{"formula": "diamond cubic silicon", "sg": "No. 227", "case": "Rh_{Si} defect, charge 0, spin 1/2, about C3v symmetry, nucleus: Si with 4 Si at 2.34 to 2.35 Å, 2.34 Å from the atom with the most spin, mean of 3 alike", "xc": "hybrid DFT (HSE06)", "remark": "sensitive to the k-mesh; the isotropic part lacks core polarization", "smallest-magnitude principal value of the ²⁹Si hyperfine tensor [MHz]": 2.77, "²⁹Si A-tensor principal component of second-largest magnitude [MHz]": 3.76, "²⁹Si principal hyperfine coupling constant of largest magnitude [MHz]": 4.85}